Computed values

- rhombohedral Co3PO4F3 in R3, rhombohedral: PBE+U magnetization M 0.00 μ_B/atom